Calculated properties

| Crystal | Symmetry | Case | Method | Remark | Result |
|---|---|---|---|---|---|
| W2NbC2Si | Cm | - | DFT (PBEsol) | without LO-TO splitting | highest zone-center phonon frequency 647 cm⁻¹ |
| YPd | Cmcm | +2.4% uniaxial strain along [010], other dimensions held | MACE-MPA-0 (machine-learned potential) | - | lowest optical phonon at the zone centre (negative if imaginary) 84.54 cm⁻¹ |
| LaF2Cl | R-3m | - | PBEsol+D3 | without LO-TO splitting | highest zone-center phonon frequency 389 cm⁻¹ |
| Ga2BiSbS8 | Cmmm | - | DFT (r2SCAN) | without LO-TO splitting | highest zone-center phonon frequency 362 cm⁻¹ |
| LaRhAu2 | I4/mmm | - | PET-OMat-S (machine-learned potential) | - | shear modulus (Hill average) 35.02 GPa; Young's modulus (Hill average) 95.28 GPa; elastic constant C11 149.4 GPa; elastic constant C12 125.7 GPa; elastic constant C13 81.15 GPa; elastic constant C33 155.0 GPa |
| MgPb2SnSe2S2 | P2/m | - | DFT (PBEsol) | doubtful: the cell and its end members may not have kept one structure | energy of mixing from MgPb2SnS4 and MgPb2SnSe4 in the P2/m structure 18.02 meV/atom |
| GdAsO4 | I41/amd | - | hybrid DFT (HSE06) | - | largest spin moment on one atom 6.949 μB |
| MgIrCuGa | F-43m | - | SG4 | - | lowest optical phonon at the zone centre (negative if imaginary) 116.7 cm⁻¹ |